Simulation summary

1. Zr$_{6}$FeZn in I4/mmm: r2SCAN mean atomic volume 20 Å³/atom